Calculated properties

Q: What does optB88-vdW//rev-vdW-DF2 give for the reaction Ru(C6H6)(tmm)* → Ru(cyclo[CCHCHCHCHCH])(tmm)* + H* on Ru(0001) precovered with 3.1 tmm per nm² (1.59 nm² cell, tmm: trimethylenemethane) (remark: the same calculation in rev-vdW-DF2 missed its lab check on clean surfaces' barriers; the barrier may be too high, as the path starts above the reactants' lowest state; it binds differently on the clean surface)?
A: The coverage-induced shift of the transition-state energy from its clean-surface value, both relative to the gas phase is 2.16 eV.

Q: What does optB88-vdW//rev-vdW-DF2 give for the reaction Rh(C2H4)2(acac)* → Rh(CH3C(O)CHC(CH2)O)(C2H4)2* + H* on Rh(111) precovered with 5.7 NH per nm² (1.57 nm² cell, acac: acetylacetonate) (remark: the same calculation in rev-vdW-DF2 missed its lab check on clean surfaces' barriers; the barrier may be far too high, as the path may not begin at the reactant's lowest pose; it binds differently on the clean surface)?
A: The coverage-induced shift of the transition-state energy from its clean-surface value, both relative to the gas phase is 1.99 eV.